First-principles data

[DFT (PBEsol)] BrCl5KV [Imm2, orthorhombic] (remark: doubtful: the cell and its end members may not have kept one structure): enthalpy of mixing ΔH_mix from the F-43m end members KVCl6 and KVBr6 = -1.197 meV/atom